Simulation summary

crystal  case  theory  remark  interlayer E_bind for AbA BaB stacking [meV/Å^2]  barrier to in-plane interlayer translation out of AbA BaB stacking [meV per unit cell]  energy barrier per unit area for sliding out of AbA BaB stacking [meV/Å^2]  energy barrier to leaving the AbA CbC stacking order by sliding [meV per unit cell]
antiparallel bilayer of MoS2 sliding from AbA BaB to AbA CbC stacking  site letters run upward through the stack, cations lowercase and anions uppercase  rev-vdW-DF2  not checked against measurements; this method probably binds layers somewhat too strongly  22.61  22.66  2.616  6.10